Simulation summary

| Crystal | Symmetry | Case | experimental value | Functional | Remark | Result |
|---|---|---|---|---|---|---|
| Ga4CdO7 | C2/c | - | - | r2SCAN+rVV10 | - | theoretical largest gap near EF 2.630 eV; theoretical gap between the highest occupied and lowest unoccupied levels 2.630 eV |
| AlCu2Ta | P4mm | - | - | AM05 | - | DOS within ~0.4 eV of EF 0.382 states/eV per atom |
| SnCdPb2Te4 | P2/m | As at the Te position (AsTe) (next to 1 Cd, 3 Pb and 2 Sn), doped with 12.5% arsenic | - | HSE06 | - | theoretical gap between the highest occupied and lowest unoccupied levels 0.000 eV |
| face-centered cubic nickel | - | substitutional Nb atom (NbNi), 1 of 27 replaced | - | PBEsol | - | substitution energy E_sub -0.92 eV |
| CdGeN2 | I-42d | (110) surface, 6.9 Å film | - | PBEsol+D3(BJ) | - | theoretical min. direct gap 1.268 eV |
| Al3Zr12Sc | P4/mmm | neutral Zr vacancy (VZr) (site 5 of 5), 32-atom supercell | - | r²SCAN | - | DOS within ~0.4 eV of EF 1.036 states/eV per atom |
| Co2MoTi3 | P4/mmm | - | - | PBEsol | - | E_form -0.32 eV per atom |
| Al3Pt2 | P-3m1 | As at the Pt position (AsPt), 1 of 18 replaced | - | optB86b-vdW | doubtful: it includes the strain energy of another functional's geometry | substitution energy E_sub 3.27 eV |
| PdSe6Cl2 | P2_1/c | neutral Se vacancy (VSe) (site 3 of 3), 36-atom supercell | - | HSE06 | - | theoretical largest gap near EF 1.598 eV; theoretical gap between the highest occupied and lowest unoccupied levels 1.598 eV |
| 3C-silver | - | (311) slab, film thickness 8.6 Å | Ag (Fm-3m): mean surface energy 1.086 J/m² | HISS | doubtful: it includes the strain energy of another functional's geometry | E_surf 0.93 J m⁻² |
| Al2GaLa5 | I4/mcm | - | - | PBEsol | - | DOS within ~0.4 eV of EF 1.090 states/eV per atom |
| Cr3RbCs2Se6 | Cm | - | - | r²SCAN | - | isotropic shear modulus μ (Hill approximation) 28.36 GPa; VRH-averaged elastic modulus E 70.79 GPa; largest atomic spin magnetic moment 3.149 μ_B; ΔH_mix relative to RbCrSe2 (R3m) and CsCrSe2 (R3m) 3.937 meV atom⁻¹; VRH Poisson's ratio 0.248; isotropic aggregate VP 4.023 km s⁻¹ |
| TiSiO4 (titanium orthosilicate) | P-42_1m | (001) slab, film thickness 17.1 Å | - | LDA | - | theoretical min. direct gap 1.484 eV |
| Al2In2PAs3 | P3m1 | (11-20) slab, film thickness 10.3 Å | - | MS-B86bl | - | valence band maximum below the vacuum level 5.08 eV |
| NbVO5 | P21/m | - | - | r²SCAN | - | mh* (harmonic average over directions) 2.131 mₑ |
| GaTa6Sb | Pm-3 | neutral Sb on the Ta site (SbTa), 32-atom supercell | - | r²SCAN | - | mean radial displacement of the defect's first coordination shell (positive outward) 0.065 Å; max. displacement of host atoms 0.155 Å |
| VGe2O6 | C2/c | (001) slab, film thickness 7.8 Å | - | HSE06 | - | net magnetization 0.11 μB per atom |
| AlAu6Y | C2/m | (010) slab, film thickness 10.8 Å | - | HSE06 | doubtful | DOS within ~0.2 eV of EF 0.240 states/eV per atom |
| Y4SiPTe2 | P2/m | Sn at the Si position (SnSi), 1 of 4 replaced | - | HSE06 | - | DOS within ~0.4 eV of EF 0.244 states/eV per atom |
| RhIrTi4 | P4/mmm | (101) slab, film thickness 5.8 Å | - | SG4 | doubtful: it includes the strain energy of another functional's geometry | E_surf 2.64 J m⁻² |
| CaMnF6 | Fm-3m | - | - | HSE06 | - | E_form -3.08 eV per atom |
| PtPd3Bi8 | R-3 | - | - | PET-OMAD-S (machine-learned potential) | - | elastic stiffness coefficient c44 18.56 GPa; VRH Poisson's ratio 0.393; isotropic aggregate VP 2.954 km s⁻¹; speed of sound (shear waves, polycrystal) 1.239 km s⁻¹; Debye temperature from elastic constants 142.2 K |
| TaAgCaS4 | Cmcm | Sb at the Ca position (SbCa), 1 of 4 replaced | - | vdW-DF-cx | doubtful | net μ_spin per cell 0.337 μ_B; largest atomic spin magnetic moment 0.144 μ_B |
| Ag2Mg4Sr | P4_2/mnm | - | - | HSE06 | doubtful: it includes the strain energy of another functional's geometry | E_form -0.21 eV per atom |
| PdHfSb | P-62m | - | - | r²SCAN | - | E_form -0.58 eV per atom |
| Rb2MnCu2Te4 | - | (110) film, about 8 Å thick (on the ordered crystal's own axes), with Se for the outermost Te | - | SOGGA | - | electron work function 4.00 eV |
| Pd6Sb2P | P-62m | (10-10) surface, 6.0 Å film | - | HSEsol | doubtful: the k-mesh, or the interpolation on it, may be too coarse | electron work function 4.65 eV |
| Al5Ni4Co | C2/m | (100) slab, film thickness 11.7 Å | - | SCAN+rVV10 | - | electron work function 4.46 eV |
| Ni2Pt3Co3 | Immm | - | - | PET-OMat-S (machine-learned potential) | - | E_form -0.07 eV per atom |
| MoHf4C3N2 | R-3m | neutral C vacancy (VC) (next to 3 Hf and 3 Mo), 30-atom supercell | - | SG4 | - | DOS within ~0.4 eV of EF 0.265 states/eV per atom |
| α-tin monoxide | - | Pt at the Sn position (PtSn), 1 of 16 replaced | - | r2SCAN+rVV10 | - | DOS within ~0.4 eV of EF 0.026 states/eV per atom |
| NbTaSi2P2 | P4mm | S at the P position (SP) (next to 4 Nb, 4 P and 1 Ta), 1 of 16 replaced | - | TM | doubtful: it includes the strain energy of another functional's geometry | substitution energy E_sub -0.08 eV |